Calculated properties

bixbyite In$_2$O$_3$, pair made of F at the O position and Zn at the In position (F$_{\mathrm{O}}$–Zn$_{\mathrm{In}}$), lowest formation energy configuration for each q
functional: DFT-HSE06
remark: the supercell may bias an open shell's anisotropy; not checked against measurements
ε(+1/0) − E$_{VBM}$ at ΔV/V = -1.5% (hydrostatic): 0.508 eV
ε(+1/0) − E$_{VBM}$ at ΔV/V = +1.5% (hydrostatic): 0.504 eV
ε(+1/0) − E$_{VBM}$ at -2% (001) biaxial strain, lowest-energy orientation: 0.566 eV
ε(+1/0) − E$_{VBM}$ at +2% (001) biaxial strain, lowest-energy orientation: 0.537 eV
(+1/0) charge transition level above the VBM at -1% strain under uniaxial stress along [110], most favorable defect orientation: 0.542 eV
(+1/0) charge transition level above the VBM at +1% strain under uniaxial stress along [110], most favorable defect orientation: 0.515 eV

orthorhombic HfO$_2$ (Pca2$_1$, no. 29), pair made of C at the O position and La at the Hf position (C$_{\mathrm{O}}$–La$_{\mathrm{Hf}}$), lowest formation energy configuration for each q
functional: DFT-HSE06
remark: the supercell may bias an open shell's anisotropy; not checked against measurements
ε(0/-1) − E$_{VBM}$ at ΔV/V = -1.5% (hydrostatic): 3.265 eV
ε(0/-1) − E$_{VBM}$ at ΔV/V = +1.5% (hydrostatic): 3.280 eV
(0/-1) charge transition level above the VBM at -2% biaxial strain in the (001) plane: 3.175 eV
(0/-1) charge transition level above the VBM at -1% strain under uniaxial stress along [100]: 3.231 eV